Computed values

Formula & System & Method & Wiberg bond index (WBI) between Zn and F & Zn–OH₂ bond order (Wiberg) \\
\hline
aqueous [ZnF3(H2O)2]⁻ & trigonal bipyramidal, singlet & ωB97M-V/SMD//B3LYP-D4 with no outer waters & 0.16 & 0.08 \\